Computed values

According to PET-MAD-S 1.6 (machine-learned potential), neutral V_Se in Hf4AlC2Se in P-6m2 (32-atom supercell, referenced to the pure elements) has an energy of formation of 3.66 eV.
According to MACE-MPA-0+D3(BJ) (machine-learned potential), neutral V_O in HfGeO4 in P4/nbm (48-atom supercell, referenced to the pure elements) has an energy of formation of 4.22 eV.
At the r2SCAN+rVV10 level, neutral Ni_Sb (site 3 of 3) in MgLa2Ni3Sb4 in P-4m2 (30-atom supercell, referenced to the pure elements) (remark: doubtful: it includes the strain energy of another functional's geometry) shows an energy of formation of 2.42 eV.
At the BEEF-vdW level, a neutral Zn-on-Hf antisite in HfTiIr2Co2Zn2 in P-4m2 (32-atom cell, from the pure elements) shows an energy of formation of 1.81 eV.
At the SevenNet-l3i5 (machine-learned potential) level, neutral V_Ir (site 2 of 2) in Sc3IrO6 in R-3 (40-atom supercell, referenced to the pure elements) shows an energy of formation of -0.87 eV.
At the PBEsol level, neutral V_Nb in TiNbRu2 in P4/mmm (32-atom supercell, referenced to the pure elements) shows an energy of formation of 1.52 eV.
At the MACE-MPA-0 (machine-learned potential) level, neutral Ag_Bi in YAg9Bi2 in P-1 (36-atom supercell, referenced to the pure elements) shows an energy of formation of 0.38 eV.
At the r2SCAN level, neutral Ge_Si (site 2 of 5) in GeSi7 in Pmma (supercell size: 32 atoms, chemical potential limit: Si-rich) shows an energy of formation of -0.04 eV.
At the PBEsol level, neutral N_i in Ta3W5 in Im-3m (supercell size: 32 atoms, chemical potential limit: W-rich) shows an energy of formation of -0.59 eV.
At the TPSS level, a neutral Ta vacancy in TaMo2 in I4/mmm (27-atom cell, Ta-rich) (remark: doubtful: it includes the strain energy of another functional's geometry) shows an energy of formation of 5.16 eV.
According to PBEsol, neutral V_In in NaInGe in F-43m (24-atom supercell, referenced to the pure elements) has an energy of formation of 2.07 eV.
At the MACE-MPA-0 (machine-learned potential) level, a neutral Si vacancy (site 9 of 12) in GeSi12C3 in P1 (32-atom cell, from the pure elements) shows an energy of formation of 0.26 eV.
At the MACE-MPA-0 (machine-learned potential) level, a neutral Co vacancy (site 3 of 4) in CoFe in P4mm (32-atom cell, Co-rich) shows an energy of formation of 1.88 eV.
According to HSE06, a neutral Ru-on-Pd antisite in ZrRuPdGa in I-4m2 (32-atom cell, from the pure elements) (remark: doubtful: it includes the strain energy of another functional's geometry) has an energy of formation of 0.14 eV.
At the r2SCAN+D3(BJ) level, neutral V_S (site 2 of 7) in TaW3S7Se in Cm (24-atom supercell, referenced to the pure elements) shows an energy of formation of 3.87 eV.
According to TPSS, a neutral H interstitial in AuNbS3 in Cmcm (30-atom cell, from the pure elements) (remark: doubtful: it includes the strain energy of another functional's geometry) has an energy of formation of 0.78 eV.
At the r2SCAN+SOC level, a neutral Cu vacancy (next to 3 Ga and 6 La) in LaCuGa in P31m (27-atom cell, from the pure elements) (remark: doubtful: it includes the strain energy of another functional's geometry) shows an energy of formation of 0.09 eV.
At the PBEsol level, neutral Si_Mg in Mg3RhAl3Si2 in P31m (54-atom supercell, referenced to the pure elements) shows an energy of formation of 0.74 eV.
According to PET-OMAD-S (machine-learned potential), neutral In_Ga (site 1 of 4) in MgIn2Ga9 in P4/mmm (24-atom supercell, referenced to the pure elements) has an energy of formation of 0.18 eV.
At the HSE06 level, neutral V_Si (site 2 of 3) in Zr2Pt3NiSi4 in P-4m2 (40-atom supercell, referenced to the pure elements) (remark: doubtful: it includes the strain energy of another functional's geometry) shows an energy of formation of 2.16 eV.
At the PBEsol level, neutral V_Cd (site 1 of 2) in PbCd2Se3 in C2/c (36-atom supercell, referenced to the pure elements) shows an energy of formation of 1.64 eV.
At the r2SCAN+SOC level, neutral V_Nb (10-fold site) in a sheet of Nb3Se2 (supercell size: 45 atoms, chemical potential limit: Nb-rich) (remark: doubtful) shows an energy of formation of 2.06 eV.
At the SCAN+rVV10 level, neutral Se_S (next to 2 Mo and 1 W) in WMo3S2Se6 in Pm (24-atom supercell, referenced to the pure elements) (remark: doubtful: it includes the strain energy of another functional's geometry) shows an energy of formation of 0.49 eV.
At the MACE-MPA-0 (machine-learned potential) level, neutral V_Ni in MgRuNiGa in F-43m (32-atom supercell, referenced to the pure elements) shows an energy of formation of 1.08 eV.